Simulation summary

Q: What does N12 give for ordered CdS0.75Te0.25 in Cm (remark: doubtful)?
A: The orientationally averaged effective hole mass (harmonic average) is 0.299 m_0.

Q: What does rVV10 give for CaLaSe2 in R-3m?
A: The D(E) averaged from about 0.2 eV below to about 0.2 eV above EF is 0.467 states/eV per atom and the mean Fermi speed is 4.912 10⁵ m/s.

Q: What does N12 give for ordered Sc0.5Al0.5N in P4/mmm ((001) biaxial strain, ε = +1.6%)?
A: The lowest zone-center optical phonon frequency (negative if imaginary) is 114.8 cm-1.

Q: What does r2SCAN+rVV10 give for Zr4GeSi in I422 (-1.5% biaxial strain in the (100) plane)?
A: The atomic volume is 19 Å³ per atom.